* (110) Sc3Pd4In surface (Im-3m), slab: large: BEEF-vdW, on RPBE's structures E_ads(H) from BEEF-vdW -0.47 eV, E_ads(O) from BEEF-vdW -2.56 eV, BEEF-vdW adsorption energy of H relative to that of O 2.09 eV
* Ba2Sn3O8 (C2/m): r²SCAN+U shear modulus of elasticity 37 GPa, Young's modulus E 100 GPa
* In4As3P (Pmm2), interstitial F: r2SCAN relaxation volume of one F interstitial 2.5 Å3, change in total cell magnetisation on addition of one fluorine atom 0.00 μ_B
* high-temperature trivanadium pentoxide (C2/c): r2SCAN D_calc 4.78 g/cm3, signed distance to the hull of all other phases (positive above) -5 meV/atom, E_coh 6.20 eV per atom, N(E_F) 0.44 per eV per atom [experimental value: V3O5 (P2/c): density 4.73 g/cm³]
* manganese orthotellurate (Mn3TeO6) (R-3), neutral missing manganese atom, Mn-rich: r²SCAN+U defect formation energy 4.4 eV
* Ba2Pt5Cu5 (Pmmm): r2SCAN D_calc 12.25 g/cm3, signed distance to the hull of all other phases (positive above) 0 meV/atom, E_coh 4.83 eV per atom, N(E_F) 0.29 per eV per atom
* Fe5Al4 (I4/mmm): r2SCAN magnetic moment 1.4 μ_B/atom
* Mo3ReSb4O4F36 (P1): HSE06 calculated energy gap 2.6 eV
* Rh2Ga5 (C2/c), (10-1) surface: r2SCAN electron work function 4.4 eV
* Hg3Zn2TeSe4 (Imm2): r²SCAN+rVV10 mean atomic volume 27 A^3/atom
* MgCdZn2S4 (I-42m): r²SCAN+rVV10 D_calc 3.84 g/cm3, signed distance to the hull of all other phases (positive above) 31 meV/atom, E_coh 3.42 eV per atom
* Ac3Al5O12 (Ia-3d): r²SCAN+U ΔSCF, scaled to measurement estimated lowest 4f→5d absorption energy of Ce³⁺ 2.49 eV
* Sc16TiGe15O56 (R-3m): r2SCAN magnetic moment 0.0 μ_B/atom
* (0001) InTi4N3 surface (P6_3/mmc): r2SCAN r2SCAN molecular adsorption energy of NH3 -0.50 eV
* Bi3ScO6 (R-3): HSE06 mean atomic volume 16 A^3/atom
* Zn7Ni8SnO16 (R-3m): r²SCAN+U shear modulus of elasticity 75 GPa, Young's modulus E 198 GPa
* NiUO4 (Imma): r²SCAN+U+rVV10 bulk modulus B 135 GPa
* (100) Zr15TaO32 surface (I222): r2SCAN surface formation energy 2.1 J/m²
* cubic antiperovskite Sr3SnO: HSEsol magnetic moment 0.0 μ_B/atom
* (111) cubic yttria surface: r2SCAN ionization potential (IP) 5.7 eV
* Sc2BiTe (P63/mmc): r²SCAN+rVV10 mean atomic volume 26 A^3/atom
* LiSiF5 (C2/c): GW (G₀W₀@r²SCAN) calculated energy gap 13.6 eV
* Ga3AlSbAs3 (R3m), ISPIN = 1: r²SCAN+rVV10 D_calc 5.03 g/cm3, E_coh 3.49 eV per atom
* (010) CdBeSe2 surface (Pna2_1): r2SCAN surface formation energy 0.4 J/m²
* Sc5S2 (C2/c): r2SCAN bulk modulus B 76 GPa
* (10-1) Hf5ZrN6 surface (C2/m): the study of adsorption in HSE06+D4 (starting from r²SCAN's structures) energy change on hydrogen adsorption using the HSE06 hybrid functional with Grimme's D4 dispersion -0.76 eV
* zircon-type scandium vanadate, titanium incorporated on the vanadium sublattice: the study of a defect (r²SCAN, against HSE06's band edges, with one trapped carrier's self-interaction removed) E_form (mid-gap Fermi level, growth conditions favoring the defect) 1.43 eV
* C8O4Se2 (Pnnm): r²SCAN+rVV10 magnetic moment 0.0 μ_B/atom
* BaLaTe4 (C2/m): HSE06 calculated energy gap 0.0 eV
* Sn11RuO24 (Pmmm): r2SCAN magnetic moment 0.0 μ_B/atom
* Mg2IrAl3 (P63/mmc), (21-30) surface: r2SCAN electron work function 3.9 eV
* Ba7Al4Ge9 (Fmm2): r2SCAN mean E_vac for a set of vacancies 0.93 eV